First-principles data

Compound & Symmetry & Theory & Result \\
\hline
KGaPaCl$_6$ & P-31c & r2SCAN+rVV10 shifted to the HSE06 gap & refractive index in the long-wavelength limit 1.70; electronic part of the relative permittivity (ε$_{el}$) 2.87; index of refraction at 589 nm 1.72; optical birefringence (λ → ∞) 0.049; refractive-index anisotropy at 589 nm 0.054; Abbe number 38 \\
CaNb(BO3)2 & R-3 & r2SCAN shifted to the HSE06 gap & refractive index in the long-wavelength limit 1.87; electronic part of the relative permittivity (ε$_{el}$) 3.48; index of refraction at 589 nm 2.09; optical birefringence (λ → ∞) 0.147; refractive-index anisotropy at 589 nm 0.450; photon energy at which the direct absorption coefficient reaches 1 μm⁻¹ 2.17 eV \\
C$_{26}$H$_{30}$O$_{19}$ & C2 & r2SCAN+rVV10 shifted to the HSE06 gap & refractive index in the long-wavelength limit 1.73; electronic part of the relative permittivity (ε$_{el}$) 3.01; index of refraction at 589 nm 1.79; optical birefringence (λ → ∞) 0.299; refractive-index anisotropy at 589 nm 0.357; Abbe number 17 \\
AgHg$_3$SbO$_6$ & R-3c & r2SCAN shifted to the HSE06 gap & refractive index in the long-wavelength limit 2.14; electronic part of the relative permittivity (ε$_{el}$) 4.60; index of refraction at 589 nm 2.23; optical birefringence (λ → ∞) 0.129; refractive-index anisotropy at 589 nm 0.139; photon energy at which the direct absorption coefficient reaches 1 μm⁻¹ 3.16 eV \\
BiMgO$_2$F & P2$_1$/m & r2SCAN shifted to the HSE06 gap & refractive index in the long-wavelength limit 1.92; electronic part of the relative permittivity (ε$_{el}$) 3.68; index of refraction at 589 nm 1.97; optical birefringence (λ → ∞) 0.095; refractive-index anisotropy at 589 nm 0.108; Abbe number 27 \\
LiMo$_2$O$_4$ & C2/c & r2SCAN+U shifted to the HSE06 gap & refractive index in the long-wavelength limit 2.30; electronic part of the relative permittivity (ε$_{el}$) 5.29; index of refraction at 589 nm 2.20; optical birefringence (λ → ∞) 0.140; refractive-index anisotropy at 589 nm 0.496; photon energy at which the direct absorption coefficient reaches 1 μm⁻¹ 1.55 eV \\
RbPb2Br5 & I4/mcm & r2SCAN+rVV10 shifted to the HSE06 gap & refractive index in the long-wavelength limit 2.18; electronic part of the relative permittivity (ε$_{el}$) 4.76; index of refraction at 589 nm 2.28; optical birefringence (λ → ∞) 0.072; refractive-index anisotropy at 589 nm 0.086; Abbe number 16 \\
CdPSe2S & C2/m & r2SCAN+rVV10 shifted to the HSE06 gap & refractive index in the long-wavelength limit 2.59; electronic part of the relative permittivity (ε$_{el}$) 6.72; index of refraction at 589 nm 2.78; optical birefringence (λ → ∞) 0.310; refractive-index anisotropy at 589 nm 0.393; photon energy at which the direct absorption coefficient reaches 1 μm⁻¹ 3.11 eV \\
CH$_5$SeSBr$_3$ & P1 & r2SCAN+rVV10 shifted to the HSE06 gap & refractive index in the long-wavelength limit 2.84; electronic part of the relative permittivity (ε$_{el}$) 8.08; optical birefringence (λ → ∞) 1.752; refractive-index anisotropy at 589 nm 2.110; photon energy at which the direct absorption coefficient reaches 1 μm⁻¹ 0.99 eV; calculated absorption threshold measured from the band-gap energy 0.06 eV \\
PbCoPuO$_6$ & P-31c & r2SCAN+U shifted to the HSE06 gap & refractive index in the long-wavelength limit 2.55; electronic part of the relative permittivity (ε$_{el}$) 6.52; index of refraction at 589 nm 2.87; optical birefringence (λ → ∞) 0.119; refractive-index anisotropy at 589 nm 0.107; photon energy at which the direct absorption coefficient reaches 1 μm⁻¹ 2.40 eV \\
TlSrRhF$_6$ & Imma & r2SCAN shifted to the HSE06 gap & refractive index in the long-wavelength limit 1.67; electronic part of the relative permittivity (ε$_{el}$) 2.80; index of refraction at 589 nm 1.70; optical birefringence (λ → ∞) 0.019; refractive-index anisotropy at 589 nm 0.041; Abbe number 29 \\
K$_4$TlI$_5$ & I4/m & r2SCAN shifted to the HSE06 gap + spin-orbit coupling & refractive index in the long-wavelength limit 1.87; electronic part of the relative permittivity (ε$_{el}$) 3.49; index of refraction at 589 nm 1.95; optical birefringence (λ → ∞) 0.031; refractive-index anisotropy at 589 nm 0.055; Abbe number 15 \\
Tl$_3$U$_2$NpTe$_6$ & C2/m & r2SCAN+rVV10 shifted to the HSE06 gap & refractive index in the long-wavelength limit 3.34; electronic part of the relative permittivity (ε$_{el}$) 11.2; index of refraction at 589 nm 2.96; optical birefringence (λ → ∞) 0.694; refractive-index anisotropy at 589 nm 0.625; photon energy at which the direct absorption coefficient reaches 1 μm⁻¹ 1.12 eV \\
Cs2WBr4F2 & No. 139 & r2SCAN+U+rVV10 shifted to the HSE06 gap & refractive index in the long-wavelength limit 1.83; electronic part of the relative permittivity (ε$_{el}$) 3.36; index of refraction at 589 nm 1.89; optical birefringence (λ → ∞) 0.124; refractive-index anisotropy at 589 nm 0.157; photon energy at which the direct absorption coefficient reaches 1 μm⁻¹ 3.71 eV \\
UICl$_2$ & Cmcm & r2SCAN+rVV10 shifted to the HSE06 gap & refractive index in the long-wavelength limit 2.18; electronic part of the relative permittivity (ε$_{el}$) 4.74; index of refraction at 589 nm 2.31; optical birefringence (λ → ∞) 0.138; refractive-index anisotropy at 589 nm 0.190; photon energy at which the direct absorption coefficient reaches 1 μm⁻¹ 2.41 eV \\
Ca2Ge3O8 & C2/m & r2SCAN shifted to the HSE06 gap & refractive index in the long-wavelength limit 1.81; electronic part of the relative permittivity (ε$_{el}$) 3.27; index of refraction at 589 nm 1.83; optical birefringence (λ → ∞) 0.030; refractive-index anisotropy at 589 nm 0.031; Abbe number 54 \\
LiCaPaF$_8$ & I-4 & r2SCAN shifted to the HSE06 gap + spin-orbit coupling & refractive index in the long-wavelength limit 1.53; electronic part of the relative permittivity (ε$_{el}$) 2.35; index of refraction at 589 nm 1.54; optical birefringence (λ → ∞) 0.033; refractive-index anisotropy at 589 nm 0.035; Abbe number 58 \\
KCuMnS$_2$ & Cmme & r2SCAN shifted to the HSE06 gap & refractive index in the long-wavelength limit 2.23; electronic part of the relative permittivity (ε$_{el}$) 5.00; index of refraction at 589 nm 2.37; optical birefringence (λ → ∞) 0.174; refractive-index anisotropy at 589 nm 0.253; Abbe number 11 \\
MgV$_5$O$_{12}$ & P1 & r2SCAN+U shifted to the HSE06 gap & refractive index in the long-wavelength limit 2.26; electronic part of the relative permittivity (ε$_{el}$) 5.11; index of refraction at 589 nm 2.48; optical birefringence (λ → ∞) 0.156; refractive-index anisotropy at 589 nm 0.405; photon energy at which the direct absorption coefficient reaches 1 μm⁻¹ 1.77 eV \\
Ba$_3$CeTh$_2$P$_6$ & C2/m & r2SCAN+rVV10 shifted to the HSE06 gap & refractive index in the long-wavelength limit 3.46; electronic part of the relative permittivity (ε$_{el}$) 11.9; index of refraction at 589 nm 2.95; optical birefringence (λ → ∞) 0.252; refractive-index anisotropy at 589 nm 0.046; photon energy at which the direct absorption coefficient reaches 1 μm⁻¹ 1.06 eV \\
NaAtBr$_2$ & R-3m & r2SCAN shifted to the HSE06 gap + spin-orbit coupling & refractive index in the long-wavelength limit 1.97; electronic part of the relative permittivity (ε$_{el}$) 3.88; index of refraction at 589 nm 2.10; optical birefringence (λ → ∞) 0.683; refractive-index anisotropy at 589 nm 0.857; photon energy at which the direct absorption coefficient reaches 1 μm⁻¹ 2.12 eV \\
Y5Os2O12 & C2/m & r2SCAN shifted to the HSE06 gap & refractive index in the long-wavelength limit 2.29; electronic part of the relative permittivity (ε$_{el}$) 5.26; optical birefringence (λ → ∞) 0.479; refractive-index anisotropy at 589 nm 1.757; photon energy at which the direct absorption coefficient reaches 1 μm⁻¹ 1.81 eV; calculated absorption threshold measured from the band-gap energy 0.39 eV \\
VSb3(PO4)4 & Pm & r2SCAN+U shifted to the HSE06 gap & refractive index in the long-wavelength limit 1.87; electronic part of the relative permittivity (ε$_{el}$) 3.50; index of refraction at 589 nm 1.92; optical birefringence (λ → ∞) 0.089; refractive-index anisotropy at 589 nm 0.105; photon energy at which the direct absorption coefficient reaches 1 μm⁻¹ 3.83 eV \\
Cs$_6$Au$_2$Br$_3$Cl & C2/m & r2SCAN+rVV10 shifted to the HSE06 gap & refractive index in the long-wavelength limit 1.79; electronic part of the relative permittivity (ε$_{el}$) 3.20; index of refraction at 589 nm 1.85; optical birefringence (λ → ∞) 0.003; refractive-index anisotropy at 589 nm 0.008; Abbe number 16 \\